At the HSE06 level, an iridium-on-zirconium substitution in monoclinic ZrO<sub>2</sub> (charge -2, spin 1/2, about C1 symmetry, nucleus: Zr with 7 O at 2.05 to 2.22 Å, 3.58 Å from the atom with the most spin) (remark: hardly checked against measurements for such a metal; this charge is never the stable one; the isotropic part is numerically unsure by about 3 MHz; the isotropic part lacks core polarization) shows a ⁹¹Zr principal hyperfine coupling constant of smallest magnitude of -4.02 MHz, a ⁹¹Zr principal hyperfine coupling constant of intermediate magnitude of -4.11 MHz and a ⁹¹Zr principal hyperfine coupling constant of largest magnitude of -6.48 MHz.